DFT results

When InAlGa2N3P (Pm) (-2% biaxial strain in the (001) plane) is calculated with DFT-r2SCAN, the atomic volume is 14 Å^3/atom. When tetragonal Sc2InN3 (I4/mmm) is calculated with PET-OMAD-S (machine-learned potential), the atomic volume is 12 Å^3/atom.